Calculated properties

According to DFT-PBEsol, LaAuTe (space group Pnma) has a magnetic moment of 0.00 μB/atom.

According to DFT-r2SCAN, Ti2CoCuSn2 (space group P-4m2) has a magnetic moment of 0.00 μB/atom.

According to r2SCAN+rVV10, AgNO3 (space group R3c) has a magnetic moment of 0.00 μB/atom.

At the HSEsol level, Rb2Sn4TeBr8 (space group I4/m) shows a magnetic moment of 0.00 μB/atom.

According to DFT-r2SCAN, Co6Ni9Ga (space group P-6m2) has a magnetic moment of 1.08 μB/atom.

At the DFT-r2SCAN level, K2PrSbS4 (space group C2) (remark: 4f moments left out) shows a magnetic moment of 0.00 μB/atom.

According to DFT-r2SCAN, Ti2MnFe (space group Fm-3m) (remark: the magnetic order is undecided) has a magnetic moment of 0.48 μB/atom.

At the r2SCAN+rVV10 level, osarsite (OsAsS) (space group P21/c) shows a magnetic moment of 0.00 μB/atom.

At the DFT-r2SCAN level, Y3CCl3 (space group I4132) shows a magnetic moment of 0.00 μB/atom.

At the DFT-r2SCAN level, Ni3Sb (space group Pm-3m) (remark: the magnetic order is undecided) shows a magnetic moment of 0.10 μB/atom.

According to DFT-r2SCAN, Sc4TaN5 (space group Immm) has a magnetic moment of 0.00 μB/atom.

At the DFT-r2SCAN level, InNb2O6 (space group P42/mnm) (remark: the magnetic order is undecided) shows a magnetic moment of 0.11 μB/atom.

According to HSE06+D3, CdGa4Sb4Se (space group R3m) has a magnetic moment of 0.00 μB/atom.

At the r2SCAN+rVV10 level, BiPtSbO6 (space group P312) shows a magnetic moment of 0.00 μB/atom.

At the DFT-r2SCAN level, V3B8 (space group Fmmm) shows a magnetic moment of 0.00 μB/atom.

At the DFT-r2SCAN level, Al4C2SeS (space group I-4) shows a magnetic moment of 0.00 μB/atom.

According to r2SCAN+rVV10, KNaAl2Te4 (space group P4/mcc) has a magnetic moment of 0.00 μB/atom.

According to DFT-r2SCAN, TlAlP2 (space group I-42d) has a magnetic moment of 0.00 μB/atom.

According to DFT-HSE06, SrGe2Br6 (space group Pa-3) has a magnetic moment of 0.00 μB/atom.

According to DFT-r2SCAN, CaAgVO4 (space group Pnma) has a magnetic moment of 0.00 μB/atom.

According to r2SCAN+U, molybdic anhydride (MoO3) (space group P63cm) has a magnetic moment of 0.00 μB/atom.

According to DFT-r2SCAN, TlSe (space group Fm-3m) has a magnetic moment of 0.00 μB/atom.

According to DFT-r2SCAN, GeSi2O6 (space group P43212) has a magnetic moment of 0.00 μB/atom.

According to r2SCAN+rVV10, ScInTe3 (space group Cmc21) has a magnetic moment of 0.00 μB/atom.

At the r2SCAN+rVV10 level, CsInO2 (space group P41212) shows a magnetic moment of 0.00 μB/atom.

According to DFT-r2SCAN, KNiPb4 (space group I4/mcm) has a magnetic moment of 0.00 μB/atom.

According to DFT-r2SCAN, Ra3PbO (space group R-3) has a magnetic moment of 0.00 μB/atom.

At the DFT-r2SCAN level, Ga4Zr3O12 (space group C2/m) shows a magnetic moment of 0.00 μB/atom.

At the r2SCAN+rVV10 level, KCdAs (space group P63/mmc) shows a magnetic moment of 0.00 μB/atom.

At the DFT-r2SCAN level, Pt7Cu (space group Fm-3m) shows a magnetic moment of 0.00 μB/atom.

At the r2SCAN+rVV10 level, Ba3P2S8 (space group P21/c) shows a magnetic moment of 0.00 μB/atom.

At the r2SCAN+rVV10 level, SrCd2Sb2 (space group P-3m1) shows a magnetic moment of 0.00 μB/atom.